Compound, Symmetry, Theory, Result
Zr3Rh2Ga4, P-6, DFT (r2SCAN), number of 4p electrons per gallium atom in filled states 2.3; band center ε_4p − EF of occupied Ga states -3.03 eV
BaSr3Pd, P-1, r2SCAN+rVV10, number of 5p electrons per barium atom in filled states 6.0; band center ε_5p − EF of occupied Ba states -14.53 eV; number of 4d electrons per palladium atom in filled states 9.7; band center ε_4d − EF of occupied Pd states -3.07 eV
K6PtF12, R-3, DFT (r2SCAN), number of 3p electrons per potassium atom in filled states 6.0; band center ε_3p − EF of occupied K states -10.50 eV; number of 5d electrons per platinum atom in filled states 7.4; band center ε_5d − EF of occupied Pt states -3.23 eV; number of 2p electrons per fluorine atom in filled states 5.6; band center ε_2p − EF of occupied F states -2.47 eV
BaY2Si3O10, P21/m, DFT (r2SCAN), number of 2p electrons per oxygen atom in filled states 5.1; occupied O 2p band center relative to the valence band maximum -2.27 eV
La2Pd4Pt2Ge, I4/mmm, DFT (r2SCAN), number of 5d electrons per platinum atom in filled states 9.0; band center ε_5d − EF of occupied Pt states -3.43 eV; number of 4s electrons per germanium atom in filled states 1.3; band center ε_4s − EF of occupied Ge states -10.02 eV; number of 4p electrons per germanium atom in filled states 3.0; band center ε_4p − EF of occupied Ge states -3.83 eV
LaAlSi, I-4m2, DFT (r2SCAN), number of 3p electrons per silicon atom in filled states 2.9; band center ε_3p − EF of occupied Si states -3.21 eV
KNaPu2Br8, P2/m, r2SCAN+U, number of 3p electrons per potassium atom in filled states 6.0; occupied K 3p band center relative to the valence band maximum -12.22 eV; number of 6d electrons per plutonium atom in filled states 1.8; number of 5f electrons per plutonium atom in filled states 5.3; occupied Pu 5f band center relative to the valence band maximum -0.51 eV; number of 4p electrons per bromine atom in filled states 5.4
ZrVNi, Imma, DFT (r2SCAN), number of 4d electrons per zirconium atom in filled states 3.2; band center ε_4d − EF of occupied Zr states -1.95 eV; number of 3d electrons per vanadium atom in filled states 4.0; band center ε_3d − EF of occupied V states -1.54 eV; number of 3d electrons per nickel atom in filled states 8.7; band center ε_3d − EF of occupied Ni states -2.47 eV
C6H17Cl3GeO2P2, P-1, r2SCAN+rVV10, number of 4s electrons per germanium atom in filled states 1.8; occupied Ge 4s band center relative to the valence band maximum -5.53 eV; number of 4p electrons per germanium atom in filled states 1.4; occupied Ge 4p band center relative to the valence band maximum -2.76 eV; number of 1s electrons per hydrogen atom in filled states 0.6; occupied H 1s band center relative to the valence band maximum -5.43 eV
C6H4O2NBr, P-1, r2SCAN+rVV10, number of 2p electrons per carbon atom in filled states 2.8; occupied C 2p band center relative to the valence band maximum -4.55 eV; number of 1s electrons per hydrogen atom in filled states 0.7; occupied H 1s band center relative to the valence band maximum -5.58 eV; number of 2p electrons per oxygen atom in filled states 4.4; occupied O 2p band center relative to the valence band maximum -3.26 eV
Pt3CuAs8, R-3, DFT (r2SCAN), number of 4p electrons per arsenic atom in filled states 3.4; band center ε_4p − EF of occupied As states -3.90 eV
YMnCoSi2, I-4m2, DFT (r2SCAN), number of 3p electrons per silicon atom in filled states 3.1; band center ε_3p − EF of occupied Si states -3.57 eV
WRh5Zn4, P4/mmm, DFT (r2SCAN), number of 5d electrons per tungsten atom in filled states 4.8; band center ε_5d − EF of occupied W states -2.99 eV; number of 4d electrons per rhodium atom in filled states 8.6; band center ε_4d − EF of occupied Rh states -2.36 eV; number of 3d electrons per zinc atom in filled states 10; band center ε_3d − EF of occupied Zn states -6.85 eV
RbBe2P3O10, C2/c, DFT (r2SCAN), number of 4p electrons per rubidium atom in filled states 6.0; occupied Rb 4p band center relative to the valence band maximum -7.83 eV; number of 3p electrons per phosphorus atom in filled states 1.1; occupied P 3p band center relative to the valence band maximum -5.38 eV; number of 2p electrons per oxygen atom in filled states 5.0; occupied O 2p band center relative to the valence band maximum -2.86 eV
C13H10O4S2, P21/m, r2SCAN+rVV10, number of 3p electrons per sulfur atom in filled states 2.7; occupied S 3p band center relative to the valence band maximum -4.92 eV
Cu8Au3, C2/m, DFT (r2SCAN), number of 3d electrons per copper atom in filled states 9.8; band center ε_3d − EF of occupied Cu states -2.71 eV; number of 5d electrons per gold atom in filled states 9.7; band center ε_5d − EF of occupied Au states -5.14 eV
KP4N7, Pnma, DFT (r2SCAN), number of 3p electrons per potassium atom in filled states 6.0; occupied K 3p band center relative to the valence band maximum -12.21 eV; number of 3p electrons per phosphorus atom in filled states 1.5; occupied P 3p band center relative to the valence band maximum -7.24 eV; number of 2p electrons per nitrogen atom in filled states 4.3; occupied N 2p band center relative to the valence band maximum -3.85 eV
Ba2CeSnO6, Fm-3m, DFT (r2SCAN), number of 5p electrons per barium atom in filled states 5.9; occupied Ba 5p band center relative to the valence band maximum -10.83 eV; number of 5d electrons per cerium atom in filled states 1.6; occupied Ce 5d band center relative to the valence band maximum -2.34 eV; number of 4f electrons per cerium atom in filled states 0.9; occupied Ce 4f band center relative to the valence band maximum -1.06 eV
C28H16Br4N4, P-1, r2SCAN+rVV10, number of 2p electrons per carbon atom in filled states 2.7; occupied C 2p band center relative to the valence band maximum -4.78 eV; number of 1s electrons per hydrogen atom in filled states 0.7; occupied H 1s band center relative to the valence band maximum -5.66 eV; number of 2p electrons per nitrogen atom in filled states 3.5; occupied N 2p band center relative to the valence band maximum -3.75 eV
Ba3CaPt2O9, C2/c, DFT (r2SCAN), number of 5p electrons per barium atom in filled states 5.9; band center ε_5p − EF of occupied Ba states -11.49 eV; number of 5d electrons per platinum atom in filled states 7.3; band center ε_5d − EF of occupied Pt states -4.63 eV; number of 2p electrons per oxygen atom in filled states 5.1; band center ε_2p − EF of occupied O states -2.78 eV
YTa2Ga2, I4/mmm, DFT (r2SCAN), number of 4d electrons per yttrium atom in filled states 2.0; band center ε_4d − EF of occupied Y states -1.78 eV; number of 5d electrons per tantalum atom in filled states 4.0; band center ε_5d − EF of occupied Ta states -1.61 eV; number of 4s electrons per gallium atom in filled states 1.1; band center ε_4s − EF of occupied Ga states -6.84 eV
Mg4NiPt3, I4/mmm, DFT (r2SCAN), number of 3d electrons per nickel atom in filled states 9.1; band center ε_3d − EF of occupied Ni states -1.44 eV; number of 5d electrons per platinum atom in filled states 9.4; band center ε_5d − EF of occupied Pt states -3.45 eV
Gd2YMg3AgAu2, Amm2, DFT (r2SCAN), number of 4d electrons per silver atom in filled states 9.8; band center ε_4d − EF of occupied Ag states -5.45 eV; number of 5d electrons per gold atom in filled states 9.6; band center ε_5d − EF of occupied Au states -5.11 eV
Mg2Au4Ga, C2/m, DFT (r2SCAN), number of 5d electrons per gold atom in filled states 9.7; band center ε_5d − EF of occupied Au states -4.91 eV; number of 4s electrons per gallium atom in filled states 1.5; band center ε_4s − EF of occupied Ga states -6.86 eV; number of 4p electrons per gallium atom in filled states 2.9; band center ε_4p − EF of occupied Ga states -4.05 eV